Simulation summary

According to PBEsol ΔSCF on r2SCAN geometries, the F_i–Be_Ga center in wurtzite gallium(III) nitride (charge 0, atom: N with 1 F at 1.54 Å and 3 Ga at 1.94 to 2.00 Å, 1.5 Å from the defect) (remark: such values missed their lab check; less sure, as charge may have moved towards the hole) has a ΔEB(N 1s) relative to the perfect crystal of 1.65 eV.
At the HSE06 level, Co_Al in sapphire (aluminium oxide) (charge -1, spin 3/2, about C3 symmetry, nucleus: Co with 6 O at 1.97 to 2.14 Å, part of the defect and with the most spin) shows a Voronoi spin population of the atom of 2.710 electrons, a spin-up minus spin-down s occupation in the atom's PAW sphere of 0.006 electrons, a Np↑ − Np↓ in the atom's PAW sphere of 0.018 electrons and a d-orbital spin population in the atom's PAW sphere of 2.672 electrons.
At the r2SCAN+rVV10 level, As_S in stibnite antimony(III) sulfide (substitutional on Wyckoff letter c (multiplicity 4), antimony coordination number 3, mean neighbour distance 2.72 Å) shows a distance between As and its nearest neighbor S in the +5 charge state of 2.26 Å, an off-center distance of the As dopant, charge state +5 of 2.19 Å, a distance between As and its nearest neighbor Sb in the -1 charge state of 2.63 Å and an off-center distance of the As dopant, charge state -1 of 0.20 Å.
At the optB88-vdW//rev-vdW-DF2 level, MoO2Cl2* + SiI3* → MoO2Cl* + SiClI3* on the Mo/Si-terminated tetragonal MoSi2(110) surface (remark: the same calculation in rev-vdW-DF2 missed its lab check) shows an activation barrier with respect to the separately adsorbed reactants of 1.06 eV.
According to DD-RSH-CAM, In_Li in LiNbO3-type lithium metatantalate has a (0/+2) charge transition level below the CBM of 0.62 eV.
At the HSE06-D3(BJ)//r2SCAN+rVV10 level, the reaction F* + H* → HF(g) (recombinative desorption) at the two atoms of one dimer (Si-F and Ge-H) on 2×1-reconstructed Si(001) with all other surface sites terminated by Cl (2.36 nm² surface cell) (remark: its k-points omit Γ, so the gap may be too wide) shows a calculated thin-slab Eg including surface states prior to reaction of 2.29 eV, a vacuum-referenced highest occupied level of the unreacted slab of -6.65 eV, a slab LUMO energy relative to vacuum before the reaction step of -4.36 eV, a calculated band gap Eg of the thin slab with surface states at the transition-state geometry of 2.17 eV, a calculated band gap of the thin slab after the reaction step (surface states included, any gas-phase product removed) of 1.63 eV and an energy of the slab's highest occupied state with respect to vacuum after reaction and desorption of any gaseous byproduct of -6.45 eV.
At the r2SCAN+rVV10 level, the etch step (*Si)3Si(CH3) + HCl(g) → (*Si)2SiCl(CH3) + *SiH (HCl breaking the Si-Si back bond) on H-covered Si(111) with one adatom bound to each topmost Si (1.15 nm² supercell) (remark: its k-points omit Γ, so the gap may be too wide) shows a calculated Eg of the thin slab before reaction, surface states included of 1.43 eV, a calculated energy gap Eg of the thin slab with its surface states at the transition state of 1.45 eV and a calculated E_gap (thin slab, incl. surface states, products adsorbed) of 1.49 eV.
At the r2SCAN level, Mo at the Σ5 (001) twist grain boundary in fcc Ir (solute concentration at the boundary of 1 atom/0.74 nm²) (remark: not checked against measurements) shows a free surface segregation energy E_seg (bulk Ir substitutional reference, most stable site on either fracture surface, exothermic negative) of -0.32 eV.
At the r2SCAN-D4//ωB97X-D3(BJ) level, the gas-phase proton-transfer reaction TiF2I2 + HF → TiF3I + HI (remark: the same calculation in ωB97M-V missed its lab check on activation energies) shows an enthalpy of the singlet transition state relative to the separated reactants at 298 K of 9.9 kJ mol⁻¹.
According to r2SCAN+rVV10 with HSE06 band edges, Sb_Zn in ordered Mg0.5Zn0.5Se [P-4m2] (alloy with ordered site occupancies) (remark: the host's gap may be too narrow) has a (+1/+2) charge transition level above the VBM of 0.42 eV, a (+1/+2) charge transition level below the CBM of 2.52 eV, a (0/+1) charge transition level above the VBM of 2.00 eV, a (0/+1) charge transition level below the CBM of 0.94 eV, a (−1/0) charge transition level above the VBM of 2.57 eV and a (−1/0) charge transition level below the CBM of 0.38 eV.
At the HSE06 ΔSCF on r2SCAN+rVV10 geometries level, a C atom (in a molecule with no bond to the surface; bonded to N and 3 C; one of 2 alike) of intact adsorbed W(NtBu)2(NMe2)2 on α-cristobalite SiO2(101) with 4.9 single silanols per nm² (coverage 0.61 per nm²) (remark: not checked against measurements) shows a core-level C 1s binding-energy shift (relative to C bonded to N and 3 C in gaseous W(NtBu)2(NMe2)2) of 0.29 eV.
According to HSE06, W_Al in wurtzite aluminium nitride [P63mc] (charge -1, spin 2, about Cs symmetry, nucleus: Al with 4 N at 1.85 to 1.91 Å, 3.07 Å from the atom with the most spin) (remark: sensitive to the k-mesh; the isotropic part lacks core polarization) has a ²⁷Al principal hyperfine constant Aii (smallest in magnitude) of 7.31 MHz, a ²⁷Al principal hyperfine constant Aii (middle in magnitude) of 7.39 MHz and a ²⁷Al principal hyperfine constant Aii (largest in magnitude) of 9.71 MHz.
At the r2SCAN level, N-vacancy defect near the interface between Al2SiO5 and GaN(0001) (1.5 Å into the GaN from interface 1 (Ga-face (0001) GaN against Al2SiO5), site bonded to 4 Ga) (remark: one site in one model; the defect moves or rebonds away from this site; includes a wider rearrangement of the stack; not converged with the cell's size; the same calculation in HSE06 missed its lab check) shows a spacing of the (q/q−1) and (q+1/q) charge transition levels, U_eff = ε(q/q−1) − ε(q+1/q), at q = +2 of -0.51 eV and a spacing of the (q/q−1) and (q+1/q) charge transition levels, U_eff = ε(q/q−1) − ε(q+1/q), at q = +1 of 1.20 eV.
According to r2SCAN, a Ga atom (bonded to 4 O and 1 H; to 4 O without the defect; 1.78 Å from the defect) at an O vacancy holding one H (charge +1; as H on metal; the missing O was bonded to 1 Ga and 2 Zn; nearest metals Zn at 2.0 Å, Ga at 2.1 Å, Zn at 2.3 Å, Ga at 2.9 Å and Ga at 3.2 Å) in a-GaZnO (Ga:Zn = 1:1) (remark: such values missed their lab check; a learned potential made the glass; the sign means little, as η is near 1) has a C_Q (e²qQ/h) of ⁷¹Ga of 22.4 MHz and an asymmetry parameter η of the electric field gradient tensor of 0.93.
According to DD-PBE0 on HSE06 geometries, Ta on Hf's site next to interstitial H in HfO2 [Pca21] (charge -3, spin 1/2, about C1 symmetry, nucleus: H with 1 Ta at 1.79 Å and 2 Hf at 2.04 to 2.22 Å, part of the defect, 1.79 Å from the atom with the most spin) (remark: the electron may be partly the host's own) has an isotropic ¹H HFCC a_iso of -26.8 MHz, an axial component b of the ¹H hyperfine tensor (with A∥ = a + 2b) of -7.17 MHz and a Voronoi spin population of the atom of 0.066 electrons.
At the PBEsol on HSE06 geometries level, Pt on Ge's site in diamond-cubic Ge [Fd-3m] (at the measured lattice, charge -1, spin 1/2, about Cs symmetry, nucleus: Pt with 4 Ge at 2.37 to 2.39 Å, part of the defect and with the most spin) (remark: transition-metal guests' couplings missed their lab check; not a gapped ground state in this method; sensitive to the k-mesh; much of the isotropic part may be the PAW potential's error; rough, as it's sensitive to the k-mesh; the orbital term is left out, and may be large) shows a ¹⁹⁵Pt isotropic hyperfine constant of 6.07 MHz.
At the harmonic transition-state theory on RPBE//rev-vdW-DF2 level, the reaction SiH3CH3* → SiH2CH3* + H* on Si-terminated NiSi2(111) precovered with 9.5 Cl per nm² (1.15 nm² cell) (remark: the surface itself rearranges; the layer rearranges into a higher form than its reference, and a lower one may exist) shows a log10 of the backward rate constant in site⁻¹ s⁻¹ at 300 °C and unit coverages of 5.4 and a base-10 logarithm of the reaction probability per incident gas molecule at 300 °C, if not blocked by the layer of -27.9.
According to vdW-DF2, SiH2(NEt2)2 adsorbed on W(110), with half a layer of O in threefold hollows (2×1) (coverage 0.59 per nm², reacted: split into SiC8H21N2 (on W) and H (on W), 1 Si-H bond opened) (remark: not checked against measurements; other products may be lower) has a ΔE_ads, reactive, from the gas phase (exothermic < 0) of -0.71 eV.
At the r2SCAN+rVV10 on rev-vdW-DF2 geometries level, an ordered monolayer of the sulfonic acid C6H6O3S (R-SO3H → RSO3* + ½ H2, R = phenyl) on bare (111)-oriented aluminum surface (4.84 molecules/nm², 2 per cell) (remark: not checked against measurements) shows a Φ_bare of 4.16 eV.
According to HISS, interstitial O near the interface of amorphous Al2O3 on amorphous InGa3Zn2O8 (6.9 Å into the amorphous InGa3Zn2O8 from interface 2, bonded to 2 O at charge +2, bonded to 1 Ga + 2 In at charge -2, Fermi level at the VBM of amorphous InGa3Zn2O8, against O2 molecules) (remark: one site in one model; includes a wider rearrangement of the stack; the defect moves or rebonds away from this site; not converged with the cell's size; its depth differs with its charge; not checked against measurements) has an E_form(q = -1) of 3.81 eV.
According to PBEsol ΔSCF on r2SCAN+rVV10 geometries, a C atom (bonded to 3 H and O) of intact adsorbed SiMe3(OMe) on bare anatase TiO2(101) (coverage 0.86 per nm²) (remark: its lab check passed, but had no case like this) has a binding energy Eb of the carbon 1s level with respect to the vacuum level of the surface without adsorbates (calibrated to one measured line) of 291.85 eV.
According to r2SCAN, a Ga atom (bonded to 5 O at 1.82 to 2.10 Å) in a-GaZnO (Ga:Zn = 2:1) (quenched sample no. 3, free of defects) (remark: such values missed their lab check; a learned potential made the glass; the sign means little, as η is near 1) has a C_Q (e²qQ/h) of ⁷¹Ga of 15.5 MHz and an asymmetry parameter η of the electric field gradient tensor of 0.90.
At the rev-vdW-DF2 level, Ru in place of Si at the coincidence-lattice heterointerface of C54 TiSi2(001) and a graphene bilayer (1 solute per 0.59 nm², 1:4 surface-cell match, 0.1° rotation, graphene strained -2.8% and -3.4%, a < b < c setting) (remark: the same calculation in r2SCAN missed its lab check; an idealized interface, with no sites tried inside the graphene; may depend strongly on the coverage; the fracture surfaces are metastable) shows a free-surface minus interface segregation energy per solute atom (Rice-Wang, negative = embrittling), with the solute on the TiSi2 fracture surface of -0.09 eV.
At the PBE0-D3(BJ)//ωB97X-D3(BJ) level, gaseous BMe2(dmae) (name: (2-dimethylaminoethoxy)dimethylborane) (remark: not checked against measurements) shows a VIE of 8.30 eV and an adiabatic IE to a weakly bound cationic complex of fragments of 7.58 eV.